Formula	Space group	Functional	Mean polar LO phonon energy [meV]
Cu3NbSe3S	R3m	r2SCAN	37
ZnBe<sub>3</sub>Te<sub>4</sub>	P-43m	r2SCAN	44
ordered Ga<sub>0.75</sub>Al<sub>0.25</sub>Se	P6<sub>3</sub>mc	r2SCAN+rVV10 and r2SCAN	33
BaSr4Te5	I4/mmm	r2SCAN+rVV10 and r2SCAN	20
Cu<sub>2</sub>ZnSiTe<sub>2</sub>S<sub>2</sub>	Fmm2	r2SCAN	28
YBiO3	Pnma	r2SCAN	58
SrZrN<sub>2</sub>	R-3m	r2SCAN	64
Ti2Ni2GaBi	I-42d	r2SCAN	35
Ba<sub>2</sub>HfO<sub>4</sub>	I4/mmm	r2SCAN	59
skutterudite Ge<sub>3</sub>Ir<sub>2</sub>S<sub>3</sub>	-	r2SCAN	29
gallium(II) sulfide	R-3m	r2SCAN+rVV10 and r2SCAN	43
Y2ZnS4	Fd-3m	r2SCAN	39